Simulation summary

Task: estimate the r2SCAN result for Pt<sub>4</sub>ThU (P4/nmm, no. 129).
Answer: magnetic moment 0.00 μ_B/atom

Q: What does PBE give for CoTh(010) surface (Cmcm, no. 63) (no spin)?
A: The E<sub>surf</sub> is 0.96 J/m².

Q: What does r2SCAN+rVV10 give for F<sub>6</sub>Li<sub>2</sub>Pb (P-31m, no. 162)?
A: The DOS effective mass of electrons m<sub>de</sub> is 0.95 m_e, the m*<sub>e</sub> along the lightest axis is 0.96 m_e, the maximum directional electron effective mass is 1.03 m_e, the splitting between the lowest and next conduction bands at the conduction band minimum is 5.00 eV, the density of states effective mass of holes m<sub>dh</sub> is 21.82 m_e and the smallest principal effective mass of holes is 3.44 m_e.

Q: What does r2SCAN give for Ir<sub>2</sub>W (Cmcm, no. 63)?
A: The magnetic moment is 0.00 μ_B/atom.

Task: estimate the r2SCAN result for InHf3N2 (P63/mmc) (no spin).
Answer: formation energy from the elements -1.37 eV/atom

Q: What does r2SCAN give for BaO<sub>5</sub>PdY<sub>2</sub> (P4/mbm, no. 127)?
A: The crystallographic density D<sub>x</sub> is 6.67 g/cm³, the energy above the lowest-energy combination of other phases is -2 meV per atom and the energy of cohesion is 6.13 eV/atom.

Q: What does r2SCAN give for Al<sub>2</sub>Cu<sub>3</sub>Nd (Cmmm, no. 65)?
A: The crystallographic density D<sub>x</sub> is 6.60 g/cm³, the energy above the lowest-energy combination of other phases is -8 meV per atom and the density of states at the Fermi energy is 0.41 per eV per atom.

Task: estimate the r2SCAN result for Th3ZrS4 (Cmmm).
Answer: magnetic moment 0.00 μ_B/atom

Task: estimate the r2SCAN result for Zr2Ni (Cmcm).
Answer: magnetic moment 0.00 μ_B/atom

Task: estimate the r2SCAN result for BrEu<sub>2</sub>Ir<sub>2</sub> (P-6m2, no. 187).
Answer: formation energy from the elements -1.11 eV/atom

Task: estimate the r2SCAN+rVV10 result for CoLaSb<sub>2</sub> (P4/nmm, no. 129).
Answer: V/N 24.4 Å3/atom

Task: estimate the r2SCAN+rVV10 result for AlHSiSr(0001) surface (P3m1, no. 156) (remark: may be polar).
Answer: E<sub>surf</sub> 0.93 J/m²